Q: What does TM give for Sc₃AsTe₂ (C2/c, monoclinic)?
A: The density of electronic states g(E) within roughly 0.4 eV on either side of the Fermi level is 0.547 states/eV per atom.

Q: What does DFT-PBEsol give for a (100) film of TaCoNi2 (about 7 Å thick)?
A: The lattice constant a is 3.622 Å, the cell length b is 7.215 Å, the mean nearest-neighbour distance is 2.470 Å and the distance between the outermost atomic planes is 5.388 Å.

Task: estimate the B1WC result for SbTe (P3̄m1, trigonal) (remark: doubtful).
Answer: calculated largest eigenvalue gap in the neighborhood of the Fermi level 0.320 eV and calculated highest occupied to lowest unoccupied eigenvalue gap 0.320 eV

Q: What does r2SCAN+SOC give for the (11-20) surface of LaYGeSe (R3m) (4.2 Å film)?
A: The electron affinity (EA) is 2.92 eV.